Crystal; System; Functional; Distance from the Pt atom to its nearest neighbour, Se (charge 0) [Å]
2H-WSe2; Pt_i; HSE; 2.31